Computed values

DFT-LDA run on ScPt2In (space group Cmcm) finished: average volume per atom = 16.8 Å3/atom
r2SCAN meta-GGA run on Ti2RhAl5 (space group Cmmm) finished: average volume per atom = 15.0 Å3/atom
DFT (PBEsol) run on Cs2PdBr3Cl (space group Amm2, No. 38) finished: E_form = -1.37 eV per atom
HSE06 hybrid DFT run on SrPdGe3 (space group Fmm2, No. 42) finished: average volume per atom = 20.6 Å3/atom
PET-OMat-S+D3(BJ) (machine-learned potential) run on BeZn2SeTe2 (space group P3m1, No. 156) finished: elastic modulus C44 = 23.63 GPa, isotropic Poisson ratio (VRH) = 0.281, vL (polycrystal) = 4.186 km/s, polycrystalline shear wave velocity = 2.309 km/s, θD from elastic constants = 265.1 K
r2SCAN+D3(BJ) run on titanite-type CaGe2O5 (space group C2/c, No. 15), -3% axial strain in the [010] direction finished: static dielectric constant = 11.0 [lab value: unstrained CaGe2O5 (phase not stated): static permittivity 10.9 (ceramic, at 10 GHz)]
r2SCAN meta-GGA run on Rb2CdF6 (space group Fm-3m, No. 225) finished: E_form = -2.09 eV per atom
optB86b-vdW run on Mo3TiC4 (space group Cmmm, No. 65) finished: average volume per atom = 10.2 Å3/atom
r2SCAN+D4 run on Be3ZnSe4 (space group P-43m, No. 215) finished: average volume per atom = 18.4 Å3/atom
DFT (PBEsol) run on BaSr2InO (space group P4/mmm, No. 123) finished: average volume per atom = 28.7 Å3/atom
r2SCAN meta-GGA run on TaVPd2 (space group P4mm, No. 99) finished: average volume per atom = 15.3 Å3/atom
PET-OMat-S (machine-learned potential) run on MoTi8 (space group I4/mmm) finished: average volume per atom = 17.1 Å3/atom
DFT-LDA run on NiC2N2SeS (space group Cm) finished: net magnetic moment μ = 0.29 μ_B/atom
PET-OMat-S (machine-learned potential) run on Ag2SiS2Te (space group Imm2, No. 44) (remark: without LO-TO splitting) finished: highest-frequency Γ mode without LO–TO splitting = 523 cm^-1
HISS run on CdHgSe2 (space group I-42d) finished: calculated Eg = 1.02 eV
HSE06 hybrid DFT run on CuGeP2 (space group I-42d, No. 122) finished: average volume per atom = 18.7 Å3/atom